DFT results

YSc4Si4 (P212121) by r2SCAN meta-GGA -> mean Bader charge (Y) 1.58 e, mean Bader charge (Sc) 1.47 e, mean Bader charge (Si) -1.86 e
K4Au2SbP (Amm2) by r2SCAN+rVV10 shifted to the HSE06 gap -> refractive index at 589 nm (along a) 3.57, refractive index at 589 nm (along b) 2.62, refractive index at 589 nm (along c) 3.63